Calculated properties

Calculations on the point defect Cu_C in Ti3SiC2 (space group #194) with RPBE on r2SCAN geometries (remark: not checked against measurements) yield a dissolution energy of Cu with bulk Cu and diamond as reference states of 4.63 eV.